With PBEsol (partly with r²SCAN force constants) + T-matrix, we obtain for the C_N defect in 2H-AlN (neutral, 1 unpaired electron) (remark: not checked against measurements; leaves out scattering by the defect's spin or reorientation; from a small supercell, whose images affect the defect strongly; rough, as a distortion around the defect is nearly unstable; the force constants are rough; sensitive to a small gap between the defect's levels) a frequency of the lowest phonon-scattering resonance, sharp or broad, determined from scattering phase shifts of 1.5 THz. Calculations on Ru on Si's site in 4H-SiC (P63mc) (4H polytype, hexagonal (h) Si site, charge +1, 1 unpaired electron) with r²SCAN + T-matrix (remark: not checked against measurements; the defect's scattering is probably a little low; a charged defect's resonance can depend on the cell's size; leaves out scattering by the defect's spin or reorientation; rough, as its electronic state depends on the k-points; sensitive to a small gap between the defect's levels) yield a frequency of the lowest phonon-scattering resonance, sharp or broad, determined from scattering phase shifts of 4.3 THz.